DFT results

One impact of a neutral 25 eV He atom on bare monoclinic HfO2(-111) (incident along the normal, aimed at a point 0.1 Å from the highest Hf atom, on a line that passes 1.69 Å from O at the top and 0.10 Å from Hf 0.9 Å below the top, slab at 0 K, depths below the host's highest atom, negative above it) was studied in r²SCAN molecular dynamics (remark: one trajectory, not a mean), where its E_kin,proj(t = 13.4 fs) equals 22.72 eV, its E_kin,proj(t = 15.4 fs) equals 22.93 eV and its E_kin,proj(t = 17.3 fs) equals 22.96 eV. One impact of a neutral 5 eV H atom on Mo(110) without adsorbates (incident along the normal, aimed at a point 0.1 Å from the highest Mo atom, on a line that passes 0.10 Å from Mo at the top and 1.47 Å from Mo 2.1 Å below the top, slab at 0 K, depths below the host's highest atom, negative above it) was studied in r²SCAN molecular dynamics (remark: one trajectory, not a mean; leaves out the loss to the electrons, which may be larger), where its E_kin,proj(t = 10.5 fs) equals 5.95 eV.